Simulation summary

When Al₂CuNi₂ (space group P3m1) is calculated with r2SCAN meta-GGA, the ΔHf is -0.36 eV atom⁻¹. We ran r2SCAN meta-GGA on Cu₂Au₄Ni (space group I4/mmm) and found that its ΔHf is 0.03 eV atom⁻¹. We ran vdW-DF2 on VNbO5 (space group P4/nmm) and found that its ΔHf is -2.74 eV atom⁻¹. We ran DFT (PBEsol) on AgV₃ (space group Cmmm) and found that its ΔHf is 0.13 eV atom⁻¹. We ran PET-MAD-S 1.6 (machine-learned potential) on CsSrInCl6 (space group P312) and found that its ΔHf is -2.10 eV atom⁻¹. When WNb₂TaO₆ (space group R3) is calculated with r2SCAN meta-GGA, the ΔHf is -2.14 eV atom⁻¹. We ran DFT-LDA on InNi₃Zn₂ (space group R3̄m) and found that its ΔHf is 0.04 eV atom⁻¹. We ran DFT-LDA on AlCu₂Ru (space group Pmmm) and found that its ΔHf is -0.22 eV atom⁻¹.